Calculated properties

Calculations on F-43m GaSb with [C_Sb] = 1.1×10²¹ cm⁻³ (6.25% of Sb sites) (periodic impurity array (q = 0), undoped r2SCAN+rVV10 latt. params., w/o SOC) with HSE06 on r2SCAN geometries (remark: not checked against measurements) yield a band velocity renormalization v/v$_{undoped}$ at the Fermi surface (corrected for Brillouin-zone folding) of 0.96, a spectral weight of the unfolded band at the Fermi surface of 85 %, a site-projected band weight on C (Fermi surface) of 1.1 % and a host band weight on the substitution site before doping (at the Fermi surface) of 4.8 %.
Calculations on the band of the wag of NH2 bonded to Hf and Si (mixed with the twist of NH2 bonded to Hf and Si; the higher in wavenumber of 2 such; one mode per cell) at the reacting site before the step N-HfCl2(NH2)* + NH3 → N-HfCl(NH2)2* + HCl (earlier: HfCl4 binds at N-H and loses Cl as HCl, then NH3 replaces the grafted group's Cl with NH2, releasing HCl) on β-Si$_3$N$_4$(0001) covered with NH$_2$ (6.0 nm⁻²) and NH (6.0 nm⁻²) (1.5 nm² surface cell) with r2SCAN+rVV10 (remark: not checked against measurements) yield an out-of-plane IR intensity per cell of 19 km/mol.
With DFT (r2SCAN), we obtain for O$_{\mathrm{i}}$ in CoSi$_2$ (#225) (one host Co atom pushed out of its lattice position) (remark: not checked against measurements) a relative formation energy of O (most stable site = 0) under extreme Co-rich conditions, at which a native defect forms at no energy cost of 0.00 eV, a relative formation energy of O (most stable site = 0) under extreme Si-rich conditions, at which a native defect forms at no energy cost of 0.70 eV and a formation energy relative to the most stable O site, at the midpoint of the chemical potential range of 0.23 eV.
With RPBE ΔSCF on r2SCAN+rVV10 geometries, we obtain for an O atom (in CO; bonded to C) of the adsorbed product of the step W(CO)6 → W(CO)5* + CO* on bare Cu(111) (coverage 1.14 per nm²) (remark: its lab check passed, but had no case like this; the product may have lower forms) an O 1s binding energy (referenced to the Fermi level, calibrated to one measured line) of 531.32 eV.
Calculations on rhodium interstitial in amorphous GeS$_2$ (total cell charge +3, mean over cells of the lowest-energy site) with DFT (r2SCAN) (remark: a learned potential made the glass; the guest binds to a flaw of the glass in some cells; charge or spin leaves the guest in some cells; an electronic state is unsure) yield an atoms-in-molecules (AIM) charge on Rh of 0.42 e and a total magnetic moment of 0.0 μ_B.
Calculations on the surface reaction cyclo[C(CH$_2$CH$_3$)(SiI$_2$)CHCHCHCH]* -> cyclo[C(CH$_2$CH$_3$)(SiI)CHCHCHCH]* + I* on mixed Ni–Si-terminated NiSi(010) (cell setting with b < a < c) with optB88-vdW//rev-vdW-DF2 (remark: the same calculation in rev-vdW-DF2 missed its lab check) yield a transition-state energy relative to the adsorbed reactant of 0.24 eV.
With HSE06-D3(BJ)//r2SCAN+rVV10, we obtain for the reaction Zn(CH3)2(g) → ZnCH3* + CH3* (dissociative adsorption; ZnCH3 goes to the P atom and CH3 to the Ga atom) at two bonded surface atoms (bare Ga and bare P) on clean GaP(110) (1.25 nm² cell) (remark: its k-points omit Γ, so the gap may be too wide) a computed thin-slab band gap with surface states for the starting surface of 2.34 eV, an ε$_{HOMO}$ of the starting slab relative to the vacuum level of -6.03 eV and a slab LUMO energy relative to vacuum before the reaction step of -3.69 eV.
Calculations on Cu$_{\mathrm{Ti}}$ in rutile TiO$_2$ (#136) (total magnetization (μB): 1 for q = -2, 0 for q = -3) with DFT (r2SCAN) (remark: depends on the cell's size; such energies were too low in their lab check) yield a vertical optical ionization energy, electron to the conduction band, initial charge state -3 of 1.09 eV.